Computed values

Within DFT-PBE, LiGaI3 [P21/m, No. 11] is found to have a net moment of 0.00 μB per atom.
Within DFT-r2SCAN, RbNa(N3)2 [I4/mcm, No. 140] is found to have an energy of formation of -0.12 eV per atom.
Within DFT-PBE, LiLuSi2O6 [C2/c, No. 15] is found to have a net moment of 0.00 μB per atom.
BPO4 [P2/c] was studied in G0W0 from r2SCAN, before the exciton, where its calculated band gap by G0W0, before the exciton equals 11.02 eV.